Calculated properties

| crystal | system | theory | remark | reaction enthalpy at 298 K [eV] |
|---|---|---|---|---|
| reaction Ni(CH2CHCH2)Cp(g) + 6 SiH2Cl2(g) → NiSi2(s) + CpH(g) + 4 SiHCl3(g) + CH3CHCH2(g) + 3 H2(g) | - | ωB97M(2) with measured sublimation enthalpies and rev-vdW-DF2's formation energy of the solid | the same calculation in ωB97M-V missed its lab check | -1.15 |
| the reaction Rh(EtCp)(cod)(g) + 81/2 O3(g) → Rh(s) + 15 CO2(g) + 81/2 O2(g) + 21/2 H2O(g) | cod: 1,5-cyclooctadiene | CCSD(T) with measured sublimation enthalpies | - | -149.61 |
| reaction 3 Ir(C2H4)2Cp(g) + 5/2 Si2H6(g) → Ir3Si5(s) + 3 CpH(g) + 6 C2H4(g) + 6 H2(g) | - | ωB97M(2) with measured sublimation enthalpies and rev-vdW-DF2's formation energy of the solid | the same calculation in ωB97M-V missed its lab check | -3.58 |
| reaction Ti(N(CH3)2)2Cl2(g) + 5/4 Al(CH3)3(g) → TiAl(s) + 1/4 Al(CH3)Cl2(g) + 2 CH3NCH2(g) + 3/2 CH3Cl(g) + 2 CH4(g) | - | CCSD(T) with measured sublimation enthalpies and rev-vdW-DF2's formation energy of the solid | - | 3.53 |
| reaction 1/2 [RuF5]2(g) + 9/2 SiH3Cl(g) → RuSi(s) + 5/4 SiF4(g) + 9/4 SiCl2(g) + 27/4 H2(g) | - | ωB97M(2) with measured sublimation enthalpies and rev-vdW-DF2's formation energy of the solid | the same calculation in ωB97M-V missed its lab check | -9.28 |
| reaction RuCl2(CO)3(g) + H2(g) → Ru(s) + 3 CO(g) + 2 HCl(g) | - | CCSD(T) with measured sublimation enthalpies | - | 0.92 |
| reaction Sc(MeCp)3(g) + 9/4 [AlH(CH3)2]2(g) → Al3Sc(s) + 3/2 Al(CH3)3(g) + 3 cyclo[C(CH2)CHCHCHCH](g) + 3/2 H2(g) + 9/2 CH4(g) | - | ωB97M(2) with measured sublimation enthalpies and rev-vdW-DF2's formation energy of the solid | the same calculation in ωB97M-V missed its lab check | 4.32 |
| reaction Mo((CH3)3CN)2Cl2(g) + CH3CH(CH3)OH(g) → Mo(s) + 2 CH3C(CH2)CH3(g) + CH3C(CH3)O(g) + H2(g) + N2(g) + 2 HCl(g) | - | CCSD(T) with measured sublimation enthalpies | - | 2.07 |
| reaction MoI4(gas) + 6 SiH2I2(gas) ⟶ MoSi2(solid) + 4 SiI4(gas) + 6 H2(gas) | - | ωB97M(2) with measured sublimation enthalpies and rev-vdW-DF2's formation energy of the solid | the same calculation in ωB97M-V missed its lab check | -3.95 |
| the reaction Ti(CH3)2Cp2(g) + 2 SiH3CH3(g) → TiSi2(s) + 14/5 CpH(g) + 28/5 H2(g) | - | ωB97M-V with measured sublimation enthalpies and rev-vdW-DF2's formation energy of the solid | this method missed its lab check | 2.18 |
| the reaction W(CH3)6(g) + 4 SiH3Cl(g) → WSi2(s) + 2 SiCl2(g) + 6 H2(g) + 6 CH3(g) | - | ωB97M(2) with measured sublimation enthalpies and rev-vdW-DF2's formation energy of the solid | the same calculation in ωB97M-V missed its lab check | 8.45 |
| reaction Ir(C2H4)2(acac)(g) + 3/2 N2H4(g) → Ir(s) + 2 C2H4(g) + 3 HCN(g) + 2 CO(g) + 5 H2(g) | acac: acetylacetonate | ωB97M-V with measured sublimation enthalpies | this method missed its lab check | 4.39 |
| reaction 2 Ni(CH2CHCH2)Cp(g) + SiH2Cl2(g) → Ni2Si(s) + 2 CpH(g) + 2 CH2CCH2(g) + 2 HCl(g) | - | CCSD(T) with measured sublimation enthalpies and rev-vdW-DF2's formation energy of the solid | - | 2.25 |
| the reaction 3 Mo(C6H6)2(g) + SiH3CH3(g) → Mo3Si(s) + 37/6 C6H6(g) + 5/2 H2(g) | - | ωB97M-V with measured sublimation enthalpies and rev-vdW-DF2's formation energy of the solid | this method missed its lab check | -7.10 |
| the reaction NbI5(g) + 13/4 SiH2Cl2(g) → NbSi2(s) + 5/4 SiI4(g) + 13/2 HCl(g) | - | ωB97M-V with measured sublimation enthalpies and rev-vdW-DF2's formation energy of the solid | this method missed its lab check | 1.73 |
| reaction Ti(N(CH3)2)4(g) + 3 [Al(CH3)2Cl]2(g) + 5/2 H2(g) → Al3Ti(s) + 3 Al(CH3)Cl2(g) + 4 CH3NCH2(g) + 9 CH4(g) | - | CCSD(T) with measured sublimation enthalpies and rev-vdW-DF2's formation energy of the solid | - | 3.58 |
| reaction Co(CH2CHCH2)(CO)3(g) + 6 SiH2Cl2(g) → CoSi2(s) + 4 SiHCl3(g) + CH3CHCH2(g) + 3 CO(g) + 7/2 H2(g) | - | ωB97M(2) with measured sublimation enthalpies and rev-vdW-DF2's formation energy of the solid | the same calculation in ωB97M-V missed its lab check | 1.39 |
| reaction IrCp(CO)2(g) + SiHCl3(g) + 3/2 H2(g) → IrSi(s) + CpH(g) + 2 CO(g) + 3 HCl(g) | - | CCSD(T) with measured sublimation enthalpies and rev-vdW-DF2's formation energy of the solid | - | 1.74 |